First-principles data

Crystal & System & Functional & r$_{min}$(Ir-Al), measured from the antisite atom [Å] & d$_{min}$(Ir-Ir) from the antisite atom [Å] & Bader partial charge of the Ir antisite defect atom [e] & Hirshfeld-partitioned magnetic moment of the antisite Ir [Bohr magnetons] & Voronoi cell volume of the Ir antisite atom [Å3] \\
\hline
Ir substituting for Al at the Σ3 (112)[1-10] symmetric tilt grain boundary in CsCl-type IrAl & most stable site, one antisite atom per 0.88 nm² & r²SCAN & 2.33 & 2.66 & -1.08 & 0.00 & 14.6 \\